AlB2-type TiB2 (space group P6/mmm), [1-100]–[11-20] shear strain: +2.25% by PBEsol => electronic density of states near the Fermi level (within about 0.2 eV) 0.129 states/eV per atom, energy difference ΔE with respect to the unstrained lattice 4.015 meV/atom, tangential stress 6.814 GPa
HfTa2VC3 (space group R3m) by vdW-DF-C09 => electronic density of states near the Fermi level (within about 0.2 eV) 0.632 states/eV per atom
Y5OSe4 (space group I4/m) by r2SCAN => electronic density of states near the Fermi level (within about 0.2 eV) 0.519 states/eV per atom
Zr3Ir2Cu (space group Cmmm) by r2SCAN => electronic density of states near the Fermi level (within about 0.2 eV) 0.558 states/eV per atom
CoCu6 (space group Fmmm) by PBEsol => electronic density of states near the Fermi level (within about 0.2 eV) 0.529 states/eV per atom, spin polarisation in the vicinity of the Fermi level -39.44 %, max. atomic spin moment ms 1.569 Bohr magnetons
Mg2RhCuO6 (space group R3) by v2-sregTM (remark: doubtful: the average over energy may be far from the value at the Fermi level itself, and can even change the other way) => electronic density of states near the Fermi level (within about 0.2 eV) 0.577 states/eV per atom
Co7Pt (space group Fm-3m), +3% biaxial strain parallel to (001) by PBEsol => electronic density of states near the Fermi level (within about 0.2 eV) 1.174 states/eV per atom, spin polarisation in the vicinity of the Fermi level -73.69 %, max. atomic spin moment ms 1.815 Bohr magnetons, mean in-plane normal stress in the tension-positive convention 7.412 GPa
MnCo2Ge (space group Fm-3m), +1.5% biaxial strain parallel to (001) by r2SCAN => electronic density of states near the Fermi level (within about 0.2 eV) 0.338 states/eV per atom, mean Fermi speed 5.178 10⁵ m/s, spin polarisation in the vicinity of the Fermi level 73.92 %, max. atomic spin moment ms 3.268 Bohr magnetons, μ_orb of the most magnetic element 0.012 Bohr magnetons, energy difference ΔE with respect to the unstrained lattice 4.566 meV/atom; vs experiment: unstrained MnCo2Ge (L21, Fm-3m): ordered moment = 3.6 μB (for Mn)